With BEEF-vdW, we obtain for YScPt2Ag2 (space group Pm) (remark: doubtful: it includes the strain energy of another functional's geometry) a ΔE$_{mix}$ vs. Cmcm YPtAg and Cmcm ScPtAg of 20.12 meV per atom.